First-principles data

Formula  Symmetry  System  Method  Remark  Result
B2 AlRu  Pm-3m  -  DFT-PBEsol  without LO-TO splitting  highest Γ-point phonon frequency 323 cm^-1
orthorhombic ordered Si0.5Ge0.5  Ama2  under uniaxial strain of -1% in the [010] direction  DFT-PBE  -  mean atomic volume 22.4 A^3/atom